Simulation summary

Task: estimate the r2SCAN result for TiNbTa4Ni2Al16 (#42).
Answer: atomic volume 15.3 A^3/atom

Q: What does PBEsol give for La3Au3Al5Ga (#8)?
A: The atomic volume is 21.9 A^3/atom.

Q: What does SevenNet-0 (machine-learned potential) give for SrCuGe (#109)?
A: The atomic volume is 23.3 A^3/atom.

Task: estimate the PBEsol result for Li2Ba2ZrS5 (#12).
Answer: atomic volume 22.5 A^3/atom

Q: What does PBEsol give for ordered Cd0.25Zn0.75Se0.125S0.625Te0.25 (#8)?
A: The atomic volume is 23.0 A^3/atom.

Q: What does PET-OMat-S (machine-learned potential) give for ordered Ba0.75Sr0.25Ir (#6)?
A: The atomic volume is 30.7 A^3/atom.

Q: What does vdW-DF-C09 give for AgCu2 (#139)?
A: The atomic volume is 13.2 A^3/atom.

Task: estimate the PBEsol result for Al4GaN3As2 (P1).
Answer: atomic volume 14.5 A^3/atom

Q: What does PBEsol give for Li2PtH6 (Fm-3m)?
A: The atomic volume is 8.0 A^3/atom.

Task: estimate the HSE12s+SOC result for Ta4Nb3 (#191).
Answer: atomic volume 18.4 A^3/atom

Task: estimate the SevenNet-l3i5 (machine-learned potential) result for ZrPtNiPd3 (#160).
Answer: atomic volume 16.0 A^3/atom

Task: estimate the HSE06 result for ordered Mg0.5Zn0.5SiN2 (#82).
Answer: atomic volume 10.4 A^3/atom

Task: estimate the r2SCAN result for Be3HgMgZnTe6 (#8).
Answer: atomic volume 27.4 A^3/atom

Task: estimate the r2SCAN+D3(BJ)-ATM result for SrMgPd4Sn2 (R-3m).
Answer: atomic volume 19.8 A^3/atom

Task: estimate the PBEsol result for SrRhO6At (#149).
Answer: atomic volume 14.7 A^3/atom

Task: estimate the r2SCAN result for W2Mo8Cr (#12).
Answer: atomic volume 15.3 A^3/atom

Q: What does PBEsol give for Sc4AgCu2Ga (#166)?
A: The atomic volume is 17.7 A^3/atom.

Q: What does r2SCAN give for ordered La2TiN2Te1.5S0.5 (#38)?
A: The atomic volume is 21.0 A^3/atom.

Q: What does PET-OMAD-S+D3(BJ) (machine-learned potential) give for Pd2Se3 (#63)?
A: The atomic volume is 20.4 A^3/atom.

Q: What does PBEsol give for Mg2MnCdS2Te2 (Cm)?
A: The atomic volume is 27.2 A^3/atom.

Task: estimate the r2SCAN result for ordered Mg0.5Zn0.5S0.25Se0.25Te0.5 (#81).
Answer: atomic volume 26.5 A^3/atom

Task: estimate the HSE06+D3 result for BiSbS3 (#12).
Answer: atomic volume 26.2 A^3/atom

Q: What does PBEsol give for SrCa4MgO6 (#12)?
A: The atomic volume is 13.5 A^3/atom.

Task: estimate the PBEsol result for Sc5ZrRh6 (#65).
Answer: atomic volume 16.4 A^3/atom